Calculated properties

When fcc Al (100) grown on cubic NaCl (100) is calculated with r²SCAN+rVV10, the shortest distance across the interface is 3.28 angstrom and the interface dipole potential is 0.683 eV.

We ran r²SCAN+rVV10 on P4/mbm RbAlF4(001) on P21/c La2SiO5(100) and found that its work of interfacial separation is 0.448 J/m², its shortest distance across the interface is 2.86 angstrom and its interface dipole potential is -0.894 eV.

We ran r²SCAN+rVV10 on hexagonal VB₂ (101̄2) grown on cubic Li₃Sb (110), fit 2 and found that its shortest distance across the interface is 2.24 angstrom and its interface dipole potential is 0.183 eV.

When Pnma Pt2Ge3(201) on Fm-3m Cu(110), fit 4 is calculated with r²SCAN+rVV10, the work of interfacial separation is 2.75 J/m², the shortest distance across the interface is 2.24 angstrom and the work function difference (Pt₂Ge₃ minus Cu) is 0.313 eV.

We ran r²SCAN+rVV10 on fcc Ag (100) grown on tetragonal BPO₄ (100) (remark: this method failed a lab check: work of separation) and found that its work of interfacial separation is 0.281 J/m².

When hexagonal AlN (112̄0) grown on chalcopyrite CuBS₂ (101) is calculated with r²SCAN+rVV10, the work of interfacial separation is 1.33 J/m², the shortest distance across the interface is 1.95 angstrom and the interface dipole potential is -0.536 eV.

We ran r²SCAN+rVV10 on antifluorite Li₂O (111) grown on monoclinic ScAl₃N₄ (010) [wurtzite (11-20)] and found that its work of interfacial separation is 1.26 J/m², its shortest distance across the interface is 1.80 angstrom and its interface dipole potential is -1.61 eV.

When C2/c Nb2O5(100) on 4H SiC(11-20) is calculated with r²SCAN+rVV10, the work of interfacial separation is 2.43 J/m², the shortest distance across the interface is 1.67 angstrom and the interface dipole potential is 0.188 eV.

When cubic RbCl (100) grown on fergusonite GdNbO₄ (010), fit 2 is calculated with r²SCAN+rVV10, the work of interfacial separation is 0.330 J/m², the shortest distance across the interface is 2.79 angstrom and the interface dipole potential is -1.25 eV.

When cubic KCl (100) grown on cubic CaTe (100), fit 2 is calculated with r²SCAN+rVV10, the work of interfacial separation is 0.215 J/m², the shortest distance across the interface is 3.05 angstrom and the interface dipole potential is -0.676 eV.

When Au3Tl on amorphous ZrO2 is calculated with r²SCAN with HSE06 band edges (remark: a learned potential made the glass; doubtful), the hole Schottky barrier is 3.49 eV.

We ran r²SCAN+rVV10 with HSE06 band edges on WS2 on PdSe2 (remark: this method failed a lab check: barrier for holes) and found that its VBO (PdSe₂ − WS₂) is -0.151 eV.

When Fm-3m KCl(100) on Immm CsS(101), fit 2 is calculated with r²SCAN+rVV10, the work of interfacial separation is 0.219 J/m², the shortest distance across the interface is 3.23 angstrom and the interface dipole potential is 1.34 eV.

When the interface between V (110) and Sr-terminated orthorhombic perovskite-type SrZrO₃ (101) is calculated with r²SCAN+rVV10 (remark: this method failed a lab check: a work of adhesion's change between two substrates), the work of separation (WoS) is 1.48 J/m², the interfacial work of adhesion (bounded above by 2γ of the metal) is 1.48 J/m² and the contact angle θ is 120 deg.

We ran r²SCAN+rVV10 with HSE06 band edges on P3221 SiO2(10-10) on Fm-3m Li2O(111) and found that its VBO (SiO₂ − Li₂O) is -1.58 eV and its CBO (SiO₂ − Li₂O) is -0.378 eV.

When Fm-3m PbF2(110) on I-42m Cu2HgSiTe4(001) is calculated with r²SCAN+rVV10 with HSE06 band edges, the VBO (PbF₂ − Cu₂HgSiTe₄) is -3.16 eV and the CBO (PbF₂ − Cu₂HgSiTe₄) is 1.57 eV.

We ran HSE06 + spin-orbit coupling on In0.6875Al0.3125P/Ge on Ge(110) and found that its VBO (In₀.₆₈₇₅Al₀.₃₁₂₅P − Ge) is -1.06 eV, its calculated energy gap of In₀.₆₈₇₅Al₀.₃₁₂₅P is 2.00 eV and its calculated energy gap of Ge is 0.716 eV.

We ran HSE06 + spin-orbit coupling on the Al₀.₅Ga₀.₅As₀.₇₅P₀.₂₅/Al₀.₃₁₂₅Ga₀.₆₈₇₅P₀.₆₈₇₅Sb₀.₃₁₂₅ heterojunction on a (001) GaAs substrate and found that its CBO (Al₀.₃₁₂₅Ga₀.₆₈₇₅P₀.₆₈₇₅Sb₀.₃₁₂₅ − Al₀.₅Ga₀.₅As₀.₇₅P₀.₂₅) is 0.0164 eV, its VBO (Al₀.₅Ga₀.₅As₀.₇₅P₀.₂₅ − Al₀.₃₁₂₅Ga₀.₆₈₇₅P₀.₆₈₇₅Sb₀.₃₁₂₅) is -0.411 eV, its calculated energy gap of Al₀.₅Ga₀.₅As₀.₇₅P₀.₂₅ is 1.90 eV and its calculated energy gap of Al₀.₃₁₂₅Ga₀.₆₈₇₅P₀.₆₈₇₅Sb₀.₃₁₂₅ is 1.50 eV.

We ran r²SCAN+rVV10 with HSE06 band edges on the fcc Ag (111)/cubic CdF₂ (111) contact, fit 2 (remark: this method failed a lab check: a barrier's change between two metals on one substrate) and found that its electron Schottky barrier is 0.443 eV and its hole Schottky barrier is 4.78 eV.

We ran r²SCAN+rVV10 on the interface between Ir (001) and wurtzite-type BeO (101̄0) and found that its film–substrate separation is 2.24 angstrom.

When NbV₂W₇ (space group P2/m) is calculated with DFT-r2SCAN, the bulk modulus B is 279 GPa.

We ran r²SCAN with HSE06 band edges on Pd on Ga2AsSb(110) (remark: this method failed a lab check: a barrier's change between two contacts on one III–V crystal; this method failed a lab check: a barrier's change between two nitrides or other such compounds on Si or Ge) and found that its electron Schottky barrier is 0.245 eV and its hole Schottky barrier is 0.167 eV.

We ran r²SCAN+rVV10 on tetragonal Ta₂Ni (211) grown on tetragonal GeO₂ (100) and found that its shortest distance across the interface is 1.90 angstrom and its interface dipole potential is -1.38 eV.

When orthorhombic AlO₂H (100) grown on grossite CaAl₄O₇ (100) is calculated with r²SCAN+rVV10, the work of interfacial separation is 0.720 J/m², the shortest distance across the interface is 1.66 angstrom and the interface dipole potential is 0.309 eV.

When L12 ErAl₃ is calculated with DFT-r2SCAN, the modulus of rigidity is 73 GPa and the modulus of elasticity is 171 GPa.

When GaSb/In0.6875Al0.3125As0.75Sb0.25 on In0.75Al0.25As(001) is calculated with HSE06 + spin-orbit coupling, the CBO (In₀.₆₈₇₅Al₀.₃₁₂₅As₀.₇₅Sb₀.₂₅ − GaSb) is -0.548 eV, the VBO (GaSb − In₀.₆₈₇₅Al₀.₃₁₂₅As₀.₇₅Sb₀.₂₅) is 0.541 eV, the calculated energy gap of GaSb is 0.687 eV and the calculated energy gap of In₀.₆₈₇₅Al₀.₃₁₂₅As₀.₇₅Sb₀.₂₅ is 0.681 eV.

When cubic BaF₂ (110) grown on orthorhombic Y₃TaO₇ (100), fit 2 is calculated with r²SCAN+rVV10, the work of interfacial separation is 1.22 J/m², the shortest distance across the interface is 2.20 angstrom and the interface dipole potential is -0.268 eV.

We ran r²SCAN+rVV10 on P-62m TaN(10-11) on Fm-3m HfO2(110) and found that its shortest distance across the interface is 1.89 angstrom and its interface dipole potential is 1.39 eV.

When tetragonal CaHCl (001) grown on trigonal Sm₂O₂S (011̄1) is calculated with r²SCAN+rVV10, the work of interfacial separation is 0.559 J/m², the shortest distance across the interface is 2.61 angstrom and the interface dipole potential is 0.468 eV.

We ran r²SCAN+rVV10 on P63mc BeO(10-10) on Fm-3m CsF(100) and found that its work of interfacial separation is 0.785 J/m², its shortest distance across the interface is 1.59 angstrom and its interface dipole potential is 2.88 eV.

When the 2D heterostructure WTeS/Mo₀.₅W₀.₅Se₂ is calculated with HSE06 with r²SCAN's spin-orbit shift, the calculated energy gap of Mo₀.₅W₀.₅Se₂ is 1.76 eV and the calculated energy gap of WTeS is 1.65 eV.

When R-3c ScBO3(10-11) on P21 Te2O5(001) is calculated with r²SCAN+rVV10, the work of interfacial separation is 1.33 J/m², the shortest distance across the interface is 1.90 angstrom and the interface dipole potential is -0.574 eV.